Simulation summary

According to r2SCAN meta-GGA, Ar_i migration in cubic rhodium metal in Fm-3m (at the top of the highest barrier on the 3D diffusion pathway, 7 Rh neighboring Ar) has a minimum Ar-Rh distance of 2.14 Å, a distance between the Ar atom and the closest Rh site of the perfect lattice of 1.61 Å and an Ar jump distance of 1.62 Å.
According to transition-state theory on rev-vdW-DF2//r2SCAN+rVV10, the reaction [C4H11O3Si]* + Mo(CO)6 → [C4H11O3Si]Mo(CO)5* + CO at a full inhibitor layer of butyltrihydroxysilane (bound by Si(nBu)(OH)3 → SiC4H11O3* + ½ H2; 5.4 per nm²), less one molecule per cell, on clean W(110) (1.48 nm² supercell, gas pressure 10 Pa) (remark: not checked against measurements; from a constrained structure, not a true saddle; the reference layer relaxed to a lower form; the separated products may be too high; the top may be a constrained point on the way into the layer; with estimated vibrations) has a base-10 logarithm of the per-site net rate in s⁻¹ at 150 °C, assuming no competing reactions of -31.9, a base-10 logarithm of the per-site net rate in s⁻¹ at 250 °C, assuming no competing reactions of -26.3 and a base-10 logarithm of the per-site net rate in s⁻¹ at 350 °C, assuming no competing reactions of -22.5.
According to r2SCAN meta-GGA, an O atom (bonded to 3 In and 1 Zn; 2.64 Å from the defect) at interstitial H (charge -1; as H on metal; nearest metals Ga at 1.6 Å, Zn at 2.0 Å, Ga at 2.6 Å, Zn at 3.1 Å and In at 3.2 Å) in amorphous InGaZnO4 of low density (5.53 g/cm³) (remark: not checked against measurements; a learned potential made the glass; usually not the lowest form at this charge; without the cell's charged background, about 0.2 eV higher per unit of positive charge; with the core hole its sign may differ) has an initial-state O 1s core-level shift (CLS) from the mean O binding energy in the defect-free film of -0.01 eV and an initial-state O 1s core-level binding energy shift relative to the same atom in the defect-free structure of 0.02 eV.
At the r2SCAN meta-GGA level, an interstitial N atom in m-zirconium dioxide (charge +1, C1 symmetry, local vibrational mode: the only one) shows a mode kinetic energy fraction on the defect N of 0.53, a normalized kinetic energy distribution (KED) weight in the mode for a neighboring O atom 1.45 Å away from the defect's N of 0.32 and a normalized kinetic energy distribution (KED) weight in the mode for a neighboring O atom 1.51 Å away from the defect's N of 0.12.
According to transition-state theory on optB88-vdW//r2SCAN+rVV10, the reaction aniline → NHPh* + H* (by N-H scission, opening one of the surface's Si-O bonds) on α-cristobalite SiO2(101) with 4.9 Si-H per nm² (1.63 nm² cell, gas at 10 Pa) (remark: r2SCAN+rVV10 missed its lab check on sticking probabilities; the product can fall back, so it assumes a further step that takes 1 s; with estimated vibrations) has a base-10 logarithm of the per-site net rate in s⁻¹ at 150 °C, assuming no competing reactions of -24.7, a base-10 logarithm of the per-site net rate in s⁻¹ at 250 °C, assuming no competing reactions of -22.6, a base-10 logarithm of the per-site net rate in s⁻¹ at 350 °C, assuming no competing reactions of -21.1 and a base-10 logarithm of the per-site net rate in s⁻¹ at 450 °C, assuming no competing reactions of -20.1.
At the optB88-vdW//rev-vdW-DF2 level, the elementary step CH2CCCHCHC* + O* → CHCCCHCHC* + OH* on Ir(211) (remark: the same calculation in rev-vdW-DF2 missed its lab check) shows an activation energy Ea (reference: reactants adsorbed separately) of 1.78 eV.
At the transition-state theory on r2SCAN+rVV10 level, the reaction [C6H6N]* + Hf(MeCp)2Me2 → Me* + [C6H6N]Hf(MeCp)2Me (Hf(MeCp)2Me2 = dimethylbis(methylcyclopentadienyl)hafnium) at a full inhibitor layer of aniline (bound by aniline + OH* → C6H6N* + H2O; 4.2 per nm²), less one molecule per cell, on a-HfO2 with an OH site density of 6.7 sites/nm² (1.19 nm² supercell, gas pressure 10 Pa) (remark: not checked against measurements; from a constrained structure, not a true saddle; one patch of a glass that a learned potential made; with estimated vibrations) shows a base-10 logarithm of the per-site net rate in s⁻¹ at 150 °C, assuming no competing reactions of -16.0, a base-10 logarithm of the per-site net rate in s⁻¹ at 250 °C, assuming no competing reactions of -13.6 and a base-10 logarithm of the per-site net rate in s⁻¹ at 350 °C, assuming no competing reactions of -11.9.
At the ωB97M-V//r2SCAN+rVV10 level, Hf(NEtMe)4 adsorbed on Si(111), with one H on each top Si atom (coverage 0.65 per nm², intact) (remark: not checked against measurements) shows an E_ads (negative for stable adsorption) of -0.79 eV.
At the r2SCAN meta-GGA level, Mg-segregated Cu(111)/Ru(0001) coincidence interface (substituting on the most open Cu site, one solute atom per 0.72 nm², matched at 13:12 surface cells, rotated by 16.1°, Ru strained by -2.7% and -2.7%) (remark: not checked against measurements; an idealized interface, with no sites tried inside the Ru) shows a dopant or impurity segregation energy, bulk Cu substitutional site as zero (negative if trapped) of -0.18 eV.
At the RPBE//rev-vdW-DF2 level, the reaction H2* → 2 H* on Si-terminated MnP-type RhSi(011) (axes b < a < c) (remark: not checked against measurements) shows a reaction energy relative to isolated adsorbed species, without coadsorbate interactions of -0.46 eV.
At the transition-state theory on optB88-vdW//r2SCAN+rVV10 level, the reaction BuCCH → C6H10* (in which its C bonds to the surface's N; BuCCH = 1-hexyne) on bare TiN(100) (1.16 nm² cell, gas at 10 Pa) (remark: r2SCAN+rVV10 missed its lab check on sticking probabilities; with estimated vibrations) shows a decadic logarithm of the rate coefficient in s⁻¹ for reaction out of the adsorbed state at 250 °C of 5.3.
According to TASK, an O vacancy near the interface of amorphous HfO2 on single-layer MoS2 (z = 5.2 Å into a-HfO2 (z = 0 at interface 1), bonding neighbors: 4 Hf) (remark: one site in one model; a nearby site is lower; a lower state of another sort isn't counted; not converged with the cell's size; a lower structure may be missing; the same calculation in HSE06 missed its lab check) has an effective correlation energy U_eff at charge state +1 of -0.68 eV.
According to ωB97M-V/C-PCM//B3LYP-D4, the aqueous cleavage of the Ge-Si bond of GeH(GeH3)(SiH3)-SiH3 (a cluster model of SiGe) by HF2⁻ (3 further explicit waters, etchant at 1 mol/L, direct path with no adduct) (remark: this method missed its lab check) has a Gibbs free energy of the reactant complex relative to the separated reactants at 25 °C of 40.2 kJ/mol, a Gibbs energy of the transition state relative to the separated reactants (Si-F forms, Ge-F forms, Ge-Si breaks and H transfer, 25 °C) of 177.9 kJ/mol and a G_rel of the product complex (25 °C, reference: infinitely separated reactants) of 31.6 kJ/mol.
According to transition-state theory with Eckart tunneling on r2SCAN-D4//ωB97X-D3(BJ), the gas-phase protolysis Rh(MeCp)(chd) + HCl → Rh(chd)Cl + MeCpH (MeCpH: 1-methylcyclopentadiene, chd: 1,3-cyclohexadiene) (remark: the same calculation in ωB97M-V missed its lab check on rates) has a log10 of the high-pressure-limit rate constant (cm³ molecule⁻¹ s⁻¹) at 100 °C of -23.6, a log10 of the high-pressure-limit rate constant (cm³ molecule⁻¹ s⁻¹) at 200 °C of -21.5, a log10 of the high-pressure-limit rate constant (cm³ molecule⁻¹ s⁻¹) at 300 °C of -20.1 and a log10 of the high-pressure-limit rate constant (cm³ molecule⁻¹ s⁻¹) at 400 °C of -19.1.
At the r2SCAN meta-GGA level, the Σ57 (871)[-111] symmetric tilt grain boundary in bcc Mo (remark: this method missed its lab check) shows a grain-boundary energy γGB of 1.573 J m⁻² and an excess volume divided by interface area, δV of 0.18 Å.
At the PBE0-D3(BJ)/SMD//B3LYP-D4 with no outer waters level, the aqueous equilibrium [Cd(H2O)7]²⁺ + HPO4²⁻ ⇌ [Cd(HPO4)(H2O)5] + 2 H2O (ligand, in any protonation state: phosphate) (remark: the same calculation in ωB97M-V/SMD missed its lab check; the method's mean absolute error on like measurements is 8.8 log units) shows a log10 of the stability constant at 25 °C of 12.1.